DFT results

compound	symmetry	method	net magnetic moment μ [Bohr magnetons per atom]	expt.
orthorhombic NbPd2Pt	No. 59	r²SCAN	0.00	-
cubic Fe8N	No. 225	r²SCAN	2.38	Fe8N (α'', body-centred tetragonal, I4/mmm): saturation moment per atom 2.58 μB (per Fe atom)